Within rev-vdW-DF2, a two-dimensional structure of trigonal HSi3 in P-3m1 (2 layers) is found to have an E_vac − E_CBM of 3.94 eV.

Within r2SCAN meta-GGA, tetragonal CdGaInSe4 in I-4 is found to have a mean atomic volume of 27.5 Å³/atom.

Within PBE+D3(BJ), orthorhombic MoTe4W in Pmn2_1 is found to have a length of lattice vector a of 3.474 Å, a unit cell dimension b of 6.291 Å, a cell length c of 13.34 Å, a density ρ of 9.002 g/cm3, an average nearest-neighbor distance of 2.731 Å and a mean spacing of neighbouring layers of 6.670 Å.

Within AM05, a (010)-oriented monoclinic CoFe surface in P2_1/m (9.9 Å film) (remark: doubtful: it includes the strain energy of another functional's geometry) is found to have a specific surface energy of 2.88 J m⁻².

A two-dimensional structure of trigonal GeSSe in P3m1 (1 layer) was studied in PBE+D3(BJ) (remark: doubtful), where its ionization potential (IP) equals 5.95 eV.

tetradymite-type Sb2SeTe2 was studied in MACE-MPA-0+D3(BJ) (machine-learned potential), where its E_f equals -0.21 eV/atom.

Within GGA-PBE, a slab cut parallel to the (010) plane of O4RuW (about 14 Å thick ({110} on the underlying tetragonal axes)) is found to have a workfunction of 5.20 eV.

Within GGA-PBE, a (100)-oriented tetragonal CaO6SrTi2 surface in I-42m (8.1 Å film) is found to have an ionization potential (IP) of 6.13 eV.

a (010)-oriented orthorhombic HfO4Sn surface in Cmmm (10.4 Å film) was studied in r2SCAN+rVV10, where its E_vac − E_CBM equals 5.28 eV.

An In dopant on an Ag site (InAg) (3-fold site) in trigonal Ag5O6Pb2 in P-31m (1 in 10) was studied in r2SCAN meta-GGA (remark: doubtful: the average over energy may be far from the value at the Fermi level itself, and can even change the other way), where its average DOS within approximately ±0.4 eV of the Fermi level equals 0.117 states/eV per atom.

Within GGA-PBEsol, the (100) facet of monoclinic HfTiO4 (hafnium titanate) in C2/m (5.1 Å film) is found to have a specific surface energy of 1.11 J m⁻².

rhombohedral AsGa2Sb in R3m was studied in r2SCAN meta-GGA, where its length of lattice vector a equals 4.178 Å and its cell length c equals 40.93 Å.